Calculated properties

[DFT (r2SCAN)] amorphous form of InGaZnO₄, O atom (bonded to 2 In and 2 Zn; 3.47 Å from the defect) at an O vacancy holding one H (charge -1; as H on metal; the missing O was bonded to 1 In and 3 Zn; nearest metals In at 1.4 Å, Zn at 2.2 Å, Zn at 2.4 Å, Zn at 3.0 Å and In at 3.2 Å) (remark: such values missed their lab check; a learned potential made the glass; metals trap two of the electrons, and in HSE06 such forms are almost never as stable as charge +1; includes a lasting rearrangement of the glass): quadrupole coupling C_Q of ¹⁷O = 3.64 MHz, field-gradient asymmetry η = 0.71